DFT results

r2SCAN gives an O atom (bonded to 1 In and 3 Zn; 3.75 Å from the defect) at an O vacancy (charge +2; the missing O was bonded to 1 In, 1 Ga and 1 Zn; nearest metals In at 2.6 Å, Zn at 2.9 Å and Zn at 3.4 Å) in low-density amorphous InGaZnO4 (5.24 g/cm³) (remark: such values missed their lab check; a learned potential made the glass; includes a lasting rearrangement of the glass) a quadrupole coupling C_Q of ¹⁷O of 2.14 MHz and a field-gradient asymmetry η of 0.66.
RPBE//rev-vdW-DF2 gives SiFI3 on Si-terminated tetragonal WSi2(112) (remark: the same calculation in rev-vdW-DF2 missed its lab check) an adsorption energy (negative if bound) of 0.32 eV and a formation energy (against HF(g), SiH4(g), HI(g) and H2(g)) of -2.49 eV.
r2SCAN gives Mn at the coincidence interface of Ru(0001) with O-terminated α-quartz SiO2(0001) (most stable site, one solute atom per 0.82 nm², matched at 13:4 surface cells, rotated by 13.9°, SiO2 strained by -0.9% and -0.9%) (remark: an idealized interface, with no sites tried inside the SiO2) a shortest Mn-O distance from the solute of 1.83 Å, a Bader charge of the Mn solute of 1.57 e, a Hirshfeld magnetic moment of the Mn solute of 3.33 μB and a Voronoi volume of the Mn solute of 11.1 Å³.
TASK predicts that substitutional Fe on the Ga site plus added H near the a-SiO2/a-InGaZnO4 heterointerface (interface model 2) (4.1 Å into the amorphous InGaZnO4 from interface 1) (remark: one site in one model; shallow levels aren't counted) has a stable charge with the Fermi level at the VBM of amorphous InGaZnO4 of 2 e and a stable charge with the Fermi level at the CBM of amorphous InGaZnO4 of 1 e.
r2SCAN on r2SCAN+rVV10 geometries predicts that a Si atom (in SiH2; bonded to 2 H, and to 2 Ru of the surface) of reacted SiH4 (split into SiH2 (on Ru) and 2 × H (on Ru)) on bare RuAl(110) (coverage 1.00 per nm²) (remark: other products may be lower) has a Bader charge of Si (ground state) of 1.61 e, a Bader charge of Si (with the core hole, counting its charge) of 0.54 e and an adsorbate's gain of Bader electrons with the core hole (which overstates the charge transfer) of 1.46.
ωB97M-V/C-PCM//B3LYP-D4 gives rupture of the silicon–oxygen bond of the low-k organosilicate model compound Si(OSiH3)(CH3)2-OSiH3 by the HF2⁻ anion in an aqueous medium (3 further explicit waters, etchant at 1 mol/L, associative path) (remark: this method missed its lab check) a Gibbs energy barrier at 25 °C (largest rise from the reactants or any minimum reached first) of 85.8 kJ/mol and a log10 of the Eyring rate per bond in s⁻¹ (25 °C, 1 mol/L of etchant) of -2.2.
rev-vdW-DF2 gives Ag_6/h-BN monolayer (lowest form found, unreacted with the surface) (remark: the same calculation in r2SCAN+rVV10 missed its lab check; the program warned about an electronic state) an energy to detach one atom as an isolated adatom of 2.25 eV.
PBE0-D3(BJ)//ωB97X-D3(BJ) gives electron-induced heterolytic cleavage of gas-phase Al(OSiH3) into the Al cation and the SiH3O anion (remark: not checked against measurements) a thermochemical threshold energy at 0 K of 8.72 eV.